Computed values

Crystal; Symmetry; Functional; Computed minimum direct band gap [eV]
Li4PCl; R-3m, no. 166; GW (G0W0 from PBE); 1.880